DFT results

Compound & Space group & Case & Method & Remark & Change in relaxed ideal work of fracture per N atom (energy at the new surface minus that in the bulk, negative if embrittling) [eV] & Relative shift of the relaxed separation work from the pure-crystal value [%] & Relaxed cleavage energy (sum over both faces) [J m-2] \\
\hline
cubic Ir & Fm-3m & (111) cleavage with N occupying interstitial sites on the fracture plane, Γ_N = 3.91 nm⁻² (1 per 4 primitive 2D cells), cell charge q = 0, cleaved between atomic planes spaced by 2.22 Å & PBEsol on rescaled r2SCAN geometries & not checked against measurements & -3.09 & -36.6 & 3.38 \\